DFT results

## orthorhombic CsAuPaTe3 (space group Cmcm, #63)
r2SCAN+rVV10 results
number of 5p electrons per cesium atom in filled states: 6.0
cesium 5p band centre (filled states only, valence band top at zero): -9.22 eV
number of 5d electrons per gold atom in filled states: 9.7
gold 5d band centre (filled states only, valence band top at zero): -4.45 eV
number of 6d electrons per protactinium atom in filled states: 2.6
number of 5f electrons per protactinium atom in filled states: 1.9